Crystal & Symmetry & Case & Theory & Number of missing neighbors within 2.53 Å per step period, in excess of those of the terraces & Period along the step edge [Å] & Height difference between adjacent terraces [Å] \\
\hline
TiN & #225 & open ledge along [11$\bar{2}$] on the (111) surface terminated by the N layer, monolayer-high unreconstructed step from the (243) vicinal surface, terrace width 8.9 Å, second most stable edge termination in PBEsol for μ midway between the elemental limits, lowest-coordinated edge atom N (CN 2), stoichiometric & DFT-PBEsol & 2 & 5.16 & 2.43 \\